Within LDA, Xe (xenon) [Fm3̄m] is found to have a single-crystal elastic constant C44 of 4.41 GPa and a νH of 0.282.
Co5Al3 [P3m1] was studied in PBEsol, where its magnetic moment equals 0.7 Bohr magnetons per atom.
PtAg3Cu4 [Pmm2] (+1.5% biaxial strain in the (100) plane) was studied in vdW-DF-C09, where its electronic DOS in a window of about ±0.2 eV centered on the Fermi energy equals 0.241 states/eV per atom.
C23H11F5Te2S2 [P-1] was studied in rVV10 (remark: doubtful), where its direction-averaged hole mass mh (harmonic mean) equals 3.495 m_e.
Within SevenNet-l3i5 (machine-learned potential), Al₂Cu₃AgCo₂ [R3m] is found to have a wavenumber of the lowest-lying optical phonon at the Brillouin zone centre (negative if imaginary) of 72.75 1/cm.
Within HSE06, Ni7Ge [P-6m2] (+3.6% biaxial strain in the (0001) plane, other dimensions held) (remark: doubtful: the cell isn't fully relaxed) is found to have an electronic DOS in a window of about ±0.2 eV centered on the Fermi energy of 0.325 states/eV per atom, a spin polarization near EF of -33.58 %, a maximum local spin moment of 1.000 μ_B, an E(ε) − E(0) of 66.45 meV/atom and an average in-plane normal stress (+ tensile, − compressive) of 7.257 GPa.
GaAgZr [P6̄2m] was studied in r2SCAN, where its single-crystal elastic constant C33 equals 166.4 GPa, its single-crystal elastic constant C44 equals 65.84 GPa, its νH equals 0.319, its vL (polycrystal) equals 4.831 km s⁻¹, its shear sound speed (polycrystalline) equals 2.492 km s⁻¹ and its elastic-constant Debye temperature TD equals 314.1 K.
Al2Ga2S5Se [C2] was studied in mBEEF, where its average electron effective mass equals 0.47 m_e.
Within HSE06+D3(BJ), Re₂NbS₃Se₃ [P3m1] is found to have a calculated energy band gap of 0.0 eV.
BiPd₆Pb [P4/mmm] was studied in WC (remark: doubtful: it includes the strain energy of another functional's geometry), where its formation energy equals -0.3 eV atom⁻¹.
NbZrHf₂S₈ [P3m1] (-0.8% [11̄00] uniaxial strain) was studied in HSE06+D3(BJ) (remark: doubtful: the run may have ended in a false, metastable or unconverged electronic or spin state), where its electronic DOS in a window of about ±0.4 eV centered on the Fermi energy equals 0.155 states/eV per atom.
Within RPA@r²SCAN, CuCd [P4/mmm] (remark: doubtful: it includes the strain energy of another functional's geometry) is found to have a formation energy of 0.0 eV atom⁻¹.
Sn₂TeO₅ [P4̄2₁c] was studied in r2SCAN, where its formation energy equals -1.1 eV atom⁻¹.
Rb4TaNb3N8 [P-4] was studied in r2SCAN, where its direction-averaged hole mass mh (harmonic mean) equals 0.777 m_e and its median ħω of optical transitions equals 5.163 eV.
Within HISS, LaScO₃ (lanthanum scandium oxide) [P2/c] (cell parameters taken from LaLuO₃) (remark: doubtful) is found to have a direction-averaged hole mass mh (harmonic mean) of 1.406 m_e.
Ba2SrSb2 [P-3m1] was studied in PBEsol, where its bulk modulus B equals 29 GPa.
CuCoY₂O₆ [R3̄] was studied in PET-OMat-S (machine-learned potential), where its cell volume per atom equals 11 A^3/atom.
Within LDA, Cs2InBiI6 [Fm-3m] (+1.5% biaxial strain in the (111) plane) is found to have a cell volume per atom of 45 A^3/atom.
V₄C₂InSn [P6̄m2] (cell parameters taken from V₄C₂SnGe) was studied in HSE06, where its calculated energy band gap equals 0.0 eV.
Within HSE06, ordered Ag₃Ta₀.₅Nb₀.₅S₄ [P4̄m2] is found to have a unit-cell parameter a of 8.669 Å, a lattice parameter c of 6.128 Å, a volumetric mass density of 4.246 g cm⁻³ and an average nearest-neighbor distance ⟨dNN⟩ of 2.405 Å.
Cd₃Ni₆V₂Ta [Cmmm] was studied in PET-OMat-S (machine-learned potential), where its formation energy equals -0.1 eV atom⁻¹.
CdAl₅ [Pmma] was studied in r2SCAN, where its electronic DOS in a window of about ±0.4 eV centered on the Fermi energy equals 0.355 states/eV per atom.
CoSr₂SbO₆ [I4/m] was studied in r²SCAN-L (remark: not the ground state), where its formation energy equals -2.1 eV atom⁻¹.
Within MACE-MPA-0 (machine-learned potential), La4Co2ZnCd2 [Pm] (+1.5% biaxial strain in the (001) plane) is found to have an E(ε) − E(0) of 2.587 meV/atom and an average in-plane normal stress (+ tensile, − compressive) of 1.066 GPa.